Formula  Case  Functional  Remark  Result
the reaction CHC(O)CHO* + O* → CHC(O)CO* + OH* on Cu(111)  -  harmonic transition-state theory on optB88-vdW//rev-vdW-DF2  the same calculation in rev-vdW-DF2 missed its lab check on barriers  log10 of the forward reaction rate per site in s⁻¹ at unit coverages and 200 °C 5.1; log10 of the forward reaction rate per site in s⁻¹ at unit coverages and 300 °C 6.5; log10 of the forward reaction rate per site in s⁻¹ at unit coverages and 400 °C 7.5; log10 kb (s⁻¹ per site, unit coverages) at 300 °C 6.1
clean Ir(111)  C atom (bonded to 3 H and C; C-C 1.52 Å; 3.0 Å above the adsorbate-free surface's top heavy atom) of intact adsorbed AlEt3, coverage 0.98 per nm²  r²SCAN ΔSCF on r²SCAN+rVV10 geometries  its lab check passed, but had no case like this; partly dissociated, with a bond stretched by over 18%  EB(C 1s) (EF = 0, calibrated to one experimental line) 284.04 eV
amorphous In-Ga-Zn-O (In:Ga:Zn = 5:1:6)  O atom (bonded to 1 In and 3 Zn; 3.80 Å from the defect) at an O vacancy (charge 0; the missing O was bonded to 1 In, 1 Ga and 2 Zn; nearest metals Ga at 1.5 Å, In at 2.0 Å, Zn at 2.1 Å, Zn at 2.8 Å and Zn at 2.9 Å)  LAK on r²SCAN geometries  such values missed their lab check; a learned potential made the glass  C_Q(¹⁷O) -4.49 MHz
monoclinic hafnia  titanium dopant on a hafnium site next to interstitial oxygen, charge +2, atom: O with 2 O at 1.46 to 1.49 Å, 1 Ti at 2.20 Å and 1 Hf at 2.70 Å, part of the defect  r²SCAN ΔSCF  such values missed their lab check; less sure, as charge may have moved towards the hole  ΔEB(O 1s) relative to the perfect-crystal O site average 5.44 eV; final-state term of the O 1s CLS (referenced to the mean of all O sites in the defect-free bulk) -0.56 eV
amorphous Al2O3 with 7.2 OH per 100 Å² of surface  MoO2Cl2 adsorbed on a full inhibitor layer of hexafluoroacetylacetone (enol) (bound by Hhfac + OH* → C5HO2F6* + H2O; 2.7 per nm²), less one molecule per cell,, 1.11 nm² cell  transition-state theory on r²SCAN+rVV10  not checked against measurements; one patch of a glass that a learned potential made; the slab has a lower form; with estimated vibrations  log10 of the molecular desorption rate constant in s⁻¹ at 250 °C 11.9
amorphous In2O3  metal with a share of the trapped electrons at an O vacancy (charge 0)  LAK on r²SCAN geometries  such values missed their lab check, which had only other elements; a learned potential made the glass; most sites may ionize in a larger cell; some sites aren't minima in HSE06; some sites include a lasting rearrangement of the glass  average magnitude of C_Q = e²qQ/h for ¹¹⁵In over the 6 sites with In–O coordination number 5 196 MHz
gaseous SbMe2⁻  singlet, anion of: dimethylantimony  ωB97X-D3(BJ)  -  Sb(center)–C(ligand) distance 2.197 Å; C–Sb–C valence angle 92 °
elementary step Mo(NH2)Br* → Mo(HBr)(NH)* on β-Mo2N(001) with Mo/N termination  -  optB88-vdW//rev-vdW-DF2  this method puts whole depositions too far uphill; the program warned about an electronic state  reaction energy relative to isolated adsorbed species, without coadsorbate interactions 2.62 eV